DFT results

- Ge4Si [C2/m]: GGA-PBEsol theoretical energy gap between occupied and unoccupied states 0.096 eV
- Mo4S3Se4Te [Pm], neutral missing Se atom (site 1 of 4), 24 atoms/cell: PBE+D3(BJ) theoretical energy gap between occupied and unoccupied states 0.000 eV